Crystal; Symmetry; System; Method; Remark; Result
U3P3S; C2; -; r²SCAN; the crystal is unstable; energy released on reaction with ice 1.95 eV per molecule
wurtzite MnO; P63mc; -; r2SCAN+rVV10; -; magnetization M 0.00 μB/atom
trigonal ZrVF6; P-31m; -; r2SCAN+U; -; E_form -3.41 eV/atom
monoclinic KAgAuP3; Cc; -; r2SCAN+rVV10; -; K0 57 GPa
rhombohedral Hg2HfI6; R-3; -; HSE; -; theoretical direct band gap 2.59 eV
tetragonal ThOsPN; P4/nmm; NSP calculation; r²SCAN; -; mean atomic volume 17.3 Å^3/atom
cubic URhSb; F-43m; -; GGA-PBE; -; magnetization M 0.67 μB/atom
hexagonal Sr2Ir3Al; P63/mmc; -; r²SCAN; -; "density ρ 11.25 g/cm^3; energy of cohesion 5.19 eV/atom; total DOS at the Fermi energy 0.497 per eV per atom"
orthorhombic LiTiVO4; Pmn21; -; r2SCAN+U; -; "density ρ 3.96 g/cm^3; energy relative to competing phases 23 meV per atom"
cubic YPd3S4; Pm-3n; -; r²SCAN; -; "density ρ 6.00 g/cm^3; energy relative to competing phases 3 meV per atom; energy of cohesion 4.58 eV/atom; total DOS at the Fermi energy 0.42 per eV per atom"
KNaO; P-1; -; r²SCAN; -; E_form -1.22 eV/atom
rhombohedral TlTaO3; R3m; -; r2SCAN+rVV10; -; E_form -2.44 eV/atom